Simulation summary

Compound; Symmetry; System; experiment; Method; Result
Ba3Cd2Bi2Sb2; C2/m; (20-1) surface; -; r2SCAN+rVV10; ionization energy 2.7 eV
(1 1 1)-oriented Ir₇Y₄Ge₆ surface; Im3̄m, No. 229; -; -; r²SCAN; surface energy 1.7 J/m2
Hf2O; Pnnm; (201) surface; -; r²SCAN; surface energy 2.1 J/m2
WTiB; Cmcm, No. 63; -; -; r²SCAN; bulk modulus 251 GPa
W₂Na₂O₇; P1̄, No. 2; -; W2Na2O7 (Cmce): formation enthalpy = -574.8 kcal/mol (298 K); r2SCAN+rVV10; energy of formation -2.4 eV/atom
Al₄C₂SeS; I4̄, No. 82; -; -; HSE06; volume 16 Å³/atom
Cu₂SiTeSe₂; Imm2, No. 44; -; -; r²SCAN; volume 22 Å³/atom
Sr2La2O5; Cmce; -; -; HSE06, of the electrons alone, at long wavelengths; "birefringence 0.058; refractive index 1.998"